DFT results

compound & space group & functional & result \\
\hline
ScCuZn$_{4}$ & Pmma & r2SCAN meta-GGA & ω$_{p}$ 4.67 eV; Fermi velocity v$_{F}$ (rms) 5.27 ×10⁵ m/s; product of resistivity and mean free path 13.1 ×10⁻¹⁶ Ω m²; smallest intraband plasma frequency 3.64 eV; maximum plasma energy ħω_p 5.40 eV; ρ$_{0λ}$ along the best axis 10.6 ×10⁻¹⁶ Ω m² \\
Y$_{2}$AgAl & P4/mmm & r2SCAN meta-GGA & ω$_{p}$ 3.72 eV; Fermi velocity v$_{F}$ (rms) 4.84 ×10⁵ m/s; product of resistivity and mean free path 18.3 ×10⁻¹⁶ Ω m²; smallest intraband plasma frequency 3.60 eV; maximum plasma energy ħω_p 3.96 eV; ρ$_{0λ}$ along the best axis 15.2 ×10⁻¹⁶ Ω m² \\
Ba$_{6}$Pt$_{2}$N & P2$_{1}$/c & r2SCAN meta-GGA & ω$_{p}$ 1.53 eV; Fermi velocity v$_{F}$ (rms) 2.13 ×10⁵ m/s; product of resistivity and mean free path 47.9 ×10⁻¹⁶ Ω m²; smallest intraband plasma frequency 1.39 eV; maximum plasma energy ħω_p 1.64 eV; ρ$_{0λ}$ along the best axis 42.0 ×10⁻¹⁶ Ω m² \\
Ba$_{3}$CaAu & Pm-3m & r2SCAN meta-GGA & ω$_{p}$ 2.42 eV; Fermi velocity v$_{F}$ (rms) 4.12 ×10⁵ m/s; product of resistivity and mean free path 36.4 ×10⁻¹⁶ Ω m² \\